First-principles data

Within r2SCAN meta-GGA, the (10-10) surface of MoP in P-6m2 (WC-type structure, 16.8 Å slab, cut between atomic planes 1.87 Å apart, with P outermost on one side and Mo on the other, reconstructed in a cell of 6.36 × 6.47 Å, on the side cut with P outermost, for the Mo atom 1.04 Å below the outermost atom) (remark: r2SCAN probably overstates the clean faces' magnetism) is found to have a Bader charge of 0.87 e, a shortest Mo-P distance (the lower of its 2 distinct values) of 2.414 Å and a shortest Mo-P distance (the higher of its 2 distinct values) of 2.416 Å.
Within r2SCAN meta-GGA, a (111)-oriented CdS surface in #216 (20.4 Å thick slab, stepped cut, 8.31 × 8.31 Å surface cell, γ = 60°, S atom 0.08 Å below the topmost atom on one of the two faces) (remark: may depend on the slab's thickness) is found to have a Bader charge of -0.81 e and a shortest S-Cd distance of 2.444 Å.